First-principles data

1. *CH2C(O)CHC(O)O → *CHC(O)CHC(O)O + *H over Rh(100): optB88-vdW//rev-vdW-DF2 (remark: the same calculation in rev-vdW-DF2 missed its lab check) reaction barrier measured from the adsorbed reactant 0.88 eV
2. bond cleavage in HCOOH* to yield HCOO* and H* on Ru(10-15) with an acetylacetonate adlayer of 1.8 ligands nm⁻², 1.69 nm² cell, acac: acetylacetonate: RPBE//rev-vdW-DF2 (remark: the barrier may be far too high, as the path may not begin at the reactant's lowest pose) reaction barrier measured from the adsorbed reactant 0.24 eV, reverse E_a relative to isolated adsorbed products 1.57 eV